Calculations on CsCe2Br7 [No. 62] with HSE06 hybrid DFT yield a calculated band-gap energy of 4.34 eV.
With r2SCAN meta-GGA, we obtain for MgInSi [No. 11] a calculated band-gap energy of 0.00 eV.
Calculations on RbK2NaBr4 [No. 63] with HSE06 hybrid DFT yield a calculated band-gap energy of 5.23 eV.
Calculations on Ba2Ag3ZnSb4 [No. 115] with r2SCAN+rVV10 yield a calculated band-gap energy of 0.00 eV.
Calculations on Ba6IrP [P-31m] with r2SCAN+rVV10 yield a calculated band-gap energy of 0.00 eV.
With HSE06 hybrid DFT, we obtain for Sc2GaS4 [No. 227] a calculated band-gap energy of 0.00 eV.
With GW (G0W0 from HSE06), we obtain for In3GaSb4 [No. 121] a calculated band-gap energy of 0.44 eV.
With GW (G0W0 from HSE06), we obtain for CaMgGe [No. 62] a calculated band-gap energy of 0.57 eV.
With HSE06 hybrid DFT, we obtain for Sr2Hf3S8 [C2/m] a calculated band-gap energy of 2.59 eV.
Calculations on α-zinc chloride with HSE06 hybrid DFT yield a calculated band-gap energy of 5.59 eV.
Calculations on CdSeO4·H2O [No. 14] with HSE06 hybrid DFT yield a calculated band-gap energy of 4.67 eV.
Calculations on Sr4Hf3TiO12 [No. 2] with HSE06 hybrid DFT yield a calculated band-gap energy of 4.33 eV.
With r2SCAN+rVV10, we obtain for C2H8Cl2N4NiS2 [No. 9] a calculated band-gap energy of 1.42 eV.
With HSE06 hybrid DFT, we obtain for Bi3O3(PO4) [C2/m] a calculated band-gap energy of 3.52 eV.
With r2SCAN+rVV10, we obtain for Li2CeI8 [No. 12] a calculated band-gap energy of 0.73 eV.
With HSE06 hybrid DFT, we obtain for La4InCl5 [No. 12] a calculated band-gap energy of 0.00 eV.
With HSE06 hybrid DFT, we obtain for CrP2O7 [No. 5] a calculated band-gap energy of 1.51 eV.
With HSE06 hybrid DFT, we obtain for Cs3CuBr5 [Ibam] a calculated band-gap energy of 1.64 eV.
Calculations on Y2NiAuC [No. 123] with r2SCAN meta-GGA yield a calculated band-gap energy of 0.00 eV.
With HSE06 hybrid DFT, we obtain for Ac2MgRhO6 [P21/c] a calculated band-gap energy of 1.41 eV.
Calculations on C28H26Cl6N4Pt [No. 2] with r2SCAN+rVV10 yield a calculated band-gap energy of 2.45 eV.
With r2SCAN+rVV10, we obtain for Rb3Ce2PuTe6 [No. 12] a calculated band-gap energy of 0.45 eV.
Calculations on C8H18Cl4Si2 [No. 2] with r2SCAN+rVV10 yield a calculated band-gap energy of 4.73 eV.
Calculations on Er2MnC4 [No. 2] with r2SCAN meta-GGA (remark: 4f levels left out) yield a calculated band-gap energy of 0.00 eV.